Computed values

Task: estimate the r2SCAN+rVV10 result for a TmMg(110)/GaSb(110) junction (remark: this method failed a lab check: work of separation).
Answer: work of separation per unit area 1.82 J/m²